Task: estimate the r2SCAN+rVV10 result for the reaction Y-O + HCl → Y-Cl + H-O of one molecule with one Y-O bond in amorphous phase of Y2O3 (at one 2.23 Å bond picked as typical, with the attacked Y bonded to 6 O, and the leaving O to 4 Y at angles of 104°, 110° and 115° to the bond, in the product) (remark: a learned potential made the glass; other bonds change too; the molecule falls apart with no barrier; the attacked bond doesn't fully break).
Answer: internuclear distance r between the attacked yttrium and the leaving oxygen 2.39 Å, Y···Cl separation of the attacked centre and the guest molecule's Cl 3.15 Å, interatomic distance between the reacting molecule's Cl and the migrating H 3.40 Å and distance between the leaving O and the transferred H 0.99 Å